Computed values

the gas-phase ion-pair formation e⁻ + TaCl5(NH3) → TaCl5⁻ + NH3⁺ + e⁻
functional: B2GP-PLYP-D3(BJ)//ωB97X-D3(BJ)
remark: not checked against measurements
0 K thermochemical threshold energy: 8.82 eV

the gas-phase protolysis TaF5 + N2H4 → Ta(NH2NH)F4 + HF
functional: transition-state theory with Eckart tunneling on PW6B95-D3(BJ)//ωB97X-D3(BJ)
remark: the same calculation in ωB97M-V missed its lab check on rates; the pair may be trapped as a complex
log₁₀[k$_∞$(100 °C)/(cm³ molec⁻¹ s⁻¹)]: -17.0
log₁₀[k$_∞$(200 °C)/(cm³ molec⁻¹ s⁻¹)]: -16.5
log₁₀[k$_∞$(300 °C)/(cm³ molec⁻¹ s⁻¹)]: -16.1
log₁₀[k$_∞$(400 °C)/(cm³ molec⁻¹ s⁻¹)]: -15.7

amorphous SiO$_2$ with 4.1 OH/nm², reaction O-[C2H6ClSi]* + MoCl5 → O-MoCl4* + [C2H6ClSi]Cl at a full inhibitor layer of dichlorodimethylsilane (bound by SiMe2Cl2 + H* → SiC2H6Cl* + HCl; 2.8 per nm²), 1.45 nm² cell
functional: rev-vdW-DF2//r2SCAN+rVV10
remark: not checked against measurements; one patch of a glass that a learned potential made; the slab has a lower form
energy of the adsorbed products relative to the separated reactants: -0.15 eV
overall reaction energy, separated reactants to separated products: 0.27 eV

TiO$_2$ (rutile), (001) film strained 25% of the way to the lattice of SnO2, space group I212121, the ideal rutile cell's axes a ≤ b, single domain at 0 K and fixed strain
functional: r2SCAN+rVV10 with PBEsol's Born charges and ε∞
remark: this method missed its lab check; its symmetry isn't settled; undoped rutile TiO2 comes out much too soft
directionally averaged static relative permittivity ε$_r$: 304
static out-of-plane permittivity: 429
static dielectric constant along a: 242
zero-frequency dielectric constant for E ∥ b: 242
static dielectric tensor component ε$_{cc}$: 429

SiHBr$_3$* → SiBr$_3$* + H* on the Si-terminated (10$\bar{1}$1) surface of hexagonal MoSi$_2$
functional: harmonic transition-state theory on RPBE//rev-vdW-DF2
remark: DFT didn't follow the whole path
log10 of the probability of reaction per surface impingement from the gas at 300 °C: -11.4

short-circuited SrRuO$_3$/BaTiO$_3$/SrRuO$_3$ (001) capacitor with a tetragonal P4mm film and RuO$_2$-terminated electrodes, 17 cation planes thick, ending in BaO, cubic perovskite SrRuO3 strained to fit the film, abrupt single-domain model, with Pb in place of all the outermost cations at its top interface, polarized toward the top interface, planes counted from the interface that the polarization points away from
functional: r2SCAN+rVV10
remark: not checked against measurements
PDOS of cation plane 1 at the Fermi level: 0.025 per eV per cation
PDOS of cation plane 2 at the Fermi level: 0.025 per eV per cation
PDOS of cation plane 3 at the Fermi level: 0.00092 per eV per cation
PDOS of cation plane 4 at the Fermi level: 0.0010 per eV per cation
PDOS of cation plane 5 at the Fermi level: 1.9e-05 per eV per cation
PDOS of cation plane 6 at the Fermi level: 5.4e-05 per eV per cation

the gas-phase reaction Hf(CH3)2Cp2 + Si(OH)2(OSiH3)2 → Hf(OSi(OH)(OSiH3)2)(CH3)Cp2 + CH4, second reactant: a molecular model of a geminal silanol; surface modeled: silica
functional: PBE0-D3(BJ)//ωB97X-D3(BJ)
remark: not checked against measurements
ΔH$_{rxn}$ at 298 K: -203.3 kJ/mol

zinc blende Si$_{0.5}$Ge$_{0.5}$, Ga–vacancy complex ($\mathrm{Ga_{Si}}$–$\mathrm{V_{Si}}$), an ordered alloy, net spin 1 μB at charge -2 and 0 μB at charge -3
functional: DFT-r2SCAN
remark: the same atoms are lower as another defect; the pair isn't bound at some charges; one charge would lose its carrier to a band; such values missed their lab check
free-to-bound emission linewidth at 0 K (hole capture in charge state -3): 0.08 eV

InMe3 adsorbed on β-Si3N4(0001) with 6.0 NH2 and 6.0 NH per nm², coverage 0.67 per nm², intact
functional: RPA+rSE@PBEsol//r2SCAN+rVV10
remark: not checked against measurements
electronic adsorption energy ΔE$_{ads}$, exothermic negative: -1.00 eV

AuAl (space group P2$_1$/m), r2SCAN structure, axes b < a < c
functional: r2SCAN + Boltzmann transport with a constant mean free path
remark: not checked against measurements
orbital MR (B ⊥ I, Bλ = 100 T nm, three-axis average): 2.1 %
orbital MR (B ⊥ I, Bλ = 1000 T nm, three-axis average): 45 %
orbital magnetoresistance with field parallel to current (average of three axes, B times mean free path = 100 T nm): 0.72 %
orbital magnetoresistance with field parallel to current (average of three axes, B times mean free path = 1000 T nm): 15 %

oxygen interstitial in melt-quenched amorphous InGaZnO$_4$ (3 K/ps), at a site where it rests at charge 0 as a peroxide ion, with O bonded to Ga at 2.02 Å, In at 2.22 Å, and O bonded to In at 2.16 Å, In at 2.24 Å
functional: DFT-HSE06
remark: a learned potential made the glass; not checked against measurements, and a related check on crystals missed; a single hole may be bound too weakly; one site in one model
effective Hubbard correlation energy U of the defect: -0.51 eV

gas-phase ion-pair formation e⁻ + Mo(NtBu)(OH) → Mo(OH)⁻ + NtBu⁺ (rearranged) + e⁻
functional: r2SCAN-D4//ωB97X-D3(BJ)
remark: not checked against measurements
0 K thermochemical threshold energy: 10.14 eV

decomposition of adsorbed SiH$_3$N(C(CH$_3$)(NCH$_3$))(CH$_3$) to adsorbed SiH$_2$N(C(CH$_3$)(NCH$_3$))(CH$_3$) and adsorbed H over the Co/Si-terminated (100) surface of CoSi
functional: harmonic transition-state theory on r2SCAN+rVV10//rev-vdW-DF2
remark: the same calculation in rev-vdW-DF2 missed its lab check on barriers; it probably has a faster way to split; the slab's lower magnetic state isn't used
log10 of the forward rate coefficient in s⁻¹ at 200 °C: 13.0
log10 of the forward rate coefficient in s⁻¹ at 300 °C: 13.0
log10 of the forward rate coefficient in s⁻¹ at 400 °C: 13.1
log₁₀(k_−1/s⁻¹), reverse step, per site with θ = 1 for each reacting adsorbate, T = 300 °C: 11.6
log10 of the probability of reaction per surface impingement from the gas at 300 °C: 0.0

wurtzite-structure Al$_{0.67}$Sc$_{0.33}$N with 16.7% of its cation sites occupied by La, stress-free, one quasi-random Al24Sc16La8N48 cell, uniform polarization reversal through the layered hexagonal structure
functional: DFT-r2SCAN
remark: the same calculation in r2SCAN+rVV10 missed its lab check; real films switch at far lower fields
intrinsic switching field from the maximum slope of the energy path, forward: 26.1 MV/cm
theoretical intrinsic coercivity from the steepest slope of the polarization-reversal path, backward: 27.5 MV/cm

an O vacancy with added H near the interface of amorphous Al2O3 on amorphous InGa3Zn2O8, 4.9 Å into the amorphous InGa3Zn2O8 from interface 1
functional: DFT-HSE06
remark: one site in one model
net spin magnetic moment in charge state +1: 0.00 Bohr magnetons
shortest bond distance from the H atom, to a neighbouring In, charge state +1: 1.769 Å
IAO-based partial atomic charge on H at total charge +1: -0.21 e

gas-phase dissociative electron attachment e⁻ + AlCpMe2 → AlCpMe + CH3⁻
functional: B2GP-PLYP-D3(BJ)//ωB97X-D3(BJ)
remark: not checked against measurements
0 K thermochemical threshold energy: 3.28 eV

baddeleyite (ZrO$_2$), Al–H complex ($\mathrm{Al_{Zr}}$–$\mathrm{H_{i}}$), charge 0, C1 symmetry, local vibrational mode: the highest of 2, mainly a stretch of O-H
functional: PBEsol at r2SCAN's lattice
harmonic frequency calculated in the 72-atom host supercell with one k-point: 3486 1/cm

6-cation-layer brookite TiO$_2$(001) slab in vacuum, indexed on a 9.2 × 5.4 × 5.1 Å cell, with 2 NH3 taken up on each face per 50 Å² cell
functional: r2SCAN+rVV10
remark: not checked against measurements; sensitive to the arrangement of H; the k-mesh can miss a band edge
EA (bulk band edge, mean of both faces): 3.44 eV

gaseous Ta(NMe2)2⁺, singlet, cation of: bis(dimethylamido)tantalum
functional: PBE0-D3(BJ)//ωB97X-D3(BJ)
remark: a ground state's spin is unsure
S–T gap E$_{triplet}$ − E$_{singlet}$ (without ZPVE): -0.03 eV

dissociative electron ionisation of isolated SiF$_3$(OAc) (products: SiF$_3$, rearranged OAc⁺, 2 e⁻)
functional: B2GP-PLYP-D3(BJ)//ωB97X-D3(BJ)
remark: not checked against measurements
0 K thermochemical threshold energy: 12.95 eV

gas-phase reaction SnO$_2$⁻ → SnO⁻ + O
functional: ωB97M-V//ωB97X-D3(BJ)
remark: not checked against measurements
dissociation energy at 0 K: 3.98 eV

gas-phase ion-pair formation e⁻ + AlMe3(NH3) → AlMe2(NH3)⁺ + CH3⁻ + e⁻
functional: ωB97M-V//ωB97X-D3(BJ)
remark: not checked against measurements
0 K thermochemical threshold energy: 8.48 eV

one Co atom on free-standing monolayer h-BN with a single B vacancy, at 2% biaxial tension
functional: RPBE on r2SCAN+rVV10 geometries
remark: the same calculation in r2SCAN+rVV10 missed its lab check
binding energy at the global-minimum site with respect to the free atom, positive if bound: 7.50 eV
saddle-point energy for passing through, measured from the free-atom limit: -6.95 eV
ΔE at the most stable site, relative to an adatom on the defect-free sheet: -7.42 eV
energy difference between the penetration transition state and an adatom on the pristine sheet, positive if the transition state is higher: -6.87 eV

amorphous phase of In-Ga-Zn-O with 4:1:1 cation stoichiometry, O atom (bonded to 3 In at 2.13 to 2.21 Å), defect-free, quenched sample 1
functional: HSE06 on r2SCAN geometries
remark: such values missed their lab check; a learned potential made the glass
¹⁷O quadrupole coupling C_Q (eQV_zz/h): 3.70 MHz

substitutional nitrogen impurity (N_O) in amorphous In-Ga-Zn-O of composition In:Ga:Zn = 1:2:1, at an O site originally bonded to Ga at 1.85 Å, Zn at 1.94 Å, In at 2.27 Å
functional: DFT-r2SCAN
remark: a learned potential made the glass; not checked against measurements, and a related check on crystals missed; one site in one model
(1+/1-) thermodynamic transition level above the valence band edge: 0.78 eV

gas-phase dissociative ionization e⁻ + acac → CH3C(O)CHCO + CH3⁺ + 2 e⁻, parent molecule: the neutral radical of the acetylacetonato ligand
functional: CCSD(T)//ωB97X-D3(BJ)
remark: not checked against measurements
0 K thermochemical threshold energy: 11.02 eV

splitting of SiF$_3$CH$_3$* into co-products CH$_3$* and SiF$_3$* on the (110) face of molybdenum
functional: RPBE//rev-vdW-DF2
remark: not checked against measurements
reaction energy relative to isolated adsorbed species, without coadsorbate interactions: -0.59 eV

clean (111) facet of Cu, reaction HfCl4 → HfCl3* + Cl* at a full inhibitor layer of 1-octanethiol (bound by OctSH → C8H17S* + ½ H2; 6.1 per nm²), 1.48 nm² cell
functional: r2SCAN+rVV10
remark: not checked against measurements; from a constrained structure, not a true saddle; the inhibitors move aside, over an unknown barrier
transition-state energy referenced to the reactants at infinite separation: 2.99 eV
ΔE‡ (from the adsorbed state): 3.28 eV
E$_{TS}$(inhibited) − E$_{TS}$(uninhibited), each at its best site: 4.10 eV

Si, Ge–Zn complex ($\mathrm{Ge_{Si}}$–$\mathrm{Zn_{Si}}$), charge 0, spin 1, about Cs symmetry, nucleus: Si with 4 Si at 2.36 to 2.37 Å, 7.73 Å from the atom with the most spin, mean of 2 alike
functional: DFT-HSE06
remark: the ground state is unsure; the isotropic part lacks core polarization
weakest principal silicon-29 hyperfine coupling: -3.54 MHz
²⁹Si principal hyperfine coupling constant (intermediate in magnitude): -3.69 MHz
²⁹Si A-tensor eigenvalue of greatest magnitude: -10.8 MHz

HfO$_2$ doped with 12.5% Mo (cation-site basis) in the polar orthorhombic Pca2_1 phase, with 6.25% cation vacancies (cation-site basis) as charge compensation, stress-free, one quasi-random Hf26Mo4O64 cell, uniform polarization reversal with the polar and spacer layers swapping roles
functional: DFT (LDA)
remark: the same calculation in r2SCAN+rVV10 missed its lab check; real films switch at far lower fields
intrinsic switching field from the maximum slope of the energy path, forward: 17.0 MV/cm
theoretical intrinsic coercivity from the steepest slope of the polarization-reversal path, backward: 11.1 MV/cm

gaseous RuCl2(CO)3, name: tricarbonyldichlororuthenium
functional: ωB97M-V//ωB97X-D3(BJ)
Ru 4d component of the MO hosting the attached electron after geometry relaxation of the anion: 46 %
C 2p component of the MO hosting the attached electron after geometry relaxation of the anion: 16 %
C 2s component of the MO hosting the attached electron after geometry relaxation of the anion: 14 %
Cl 3p component of the MO hosting the attached electron after geometry relaxation of the anion: 11 %
O 2p component of the MO hosting the attached electron after geometry relaxation of the anion: 7 %
portion of the geometry-optimised anion's extra-electron orbital falling outside the shells occupied in the free atoms: 5 %

a-In-Zn-O (cation ratio In:Zn = 1:2), O atom (bonded to 3 In and 1 Zn; 2.68 Å from the defect) at an O vacancy (charge +2; the missing O was bonded to 4 In; nearest metals In at 2.1 Å, In at 2.2 Å, In at 2.4 Å, In at 2.8 Å and Zn at 3.0 Å)
functional: DFT-r2SCAN
remark: such values missed their lab check; a learned potential made the glass; includes a lasting rearrangement of the glass; the sign means little, as η is near 1
¹⁷O quadrupole coupling C_Q (eQV_zz/h): -3.05 MHz
electric field gradient asymmetry parameter: 0.99